mBJ gives SnCdO2 [P4mm] a hole mass (harmonic mean over directions) of 0.848 m_e.

DFT (r2SCAN) predicts that LaYBr3Cl3 [P-6] (+0.75% isotropic strain within the (0001) plane) (remark: doubtful) has a hole mass (harmonic mean over directions) of 1.064 m_e.

DFT (r2SCAN) predicts that Li2O [Fm-3m] (at 3 GPa) (remark: doubtful) has a hole mass (harmonic mean over directions) of 1.416 m_e.

DFT (PBE) gives K2CuBiBr6 [Fm-3m] (on the lattice of K2CuBiI6) a hole mass (harmonic mean over directions) of 0.715 m_e.

DFT (PBEsol) gives PbBr2 [P42/mnm] (+0.5% isotropic strain within the (001) plane) a hole mass (harmonic mean over directions) of 0.906 m_e, an energy relative to the unstrained cell of 0.153 meV/atom and a mean in-plane stress, positive in tension of 0.149 GPa.

SCAN predicts that ordered Sc0.8In0.2N [R-3m] has a hole mass (harmonic mean over directions) of 0.398 m_e.

GLLB-SC gives a sheet of Mo2SeS3 (+0.8% biaxial strain in its plane) (remark: doubtful) a hole mass (harmonic mean over directions) of 2.386 m_e.

vdW-DF gives ZrSnS3Se [P3m1] (+1.5% uniaxial strain parallel to [1-100]) a hole mass (harmonic mean over directions) of 0.316 m_e.

DFT (r2SCAN) predicts that ordered In0.375Ga0.625N [Pm] has a hole mass (harmonic mean over directions) of 0.346 m_e.

DFT (PBEsol) gives Pb2GaNbO6 [P4/mmm] (-0.5% biaxial strain in the (100) plane) a hole mass (harmonic mean over directions) of 0.443 m_e, an energy relative to the unstrained cell of 0.783 meV/atom and a mean in-plane stress, positive in tension of -1.702 GPa.

PBEsol+D3(BJ) gives AlB3N4 [Imm2] (remark: doubtful) a hole mass (harmonic mean over directions) of 1.130 m_e.

DFT (PBEsol) gives SiO2 [Fd-3m] (remark: doubtful) a hole mass (harmonic mean over directions) of 1.542 m_e.

DFT (PBEsol) gives ZnP2O6 [Cc] (+1% uniaxial strain along [100]) (remark: doubtful) a hole mass (harmonic mean over directions) of 5.177 m_e.

DFT-LDA predicts that Si8CGe7 [C2] (+0.75% isotropic strain within the (001) plane) has a hole mass (harmonic mean over directions) of 0.207 m_e.

DFT (PBEsol) predicts that Sr3AsSb [Pm-3m] (at 2 GPa) (remark: doubtful: the gap is so narrow that the bands may be inverted) has a hole mass (harmonic mean over directions) of 0.074 m_e.

DFT (PBE) predicts that Ti2N2O [Cmc21] ([100]–[001] shear strain: +2.4%) (remark: doubtful) has a hole mass (harmonic mean over directions) of 1.844 m_e.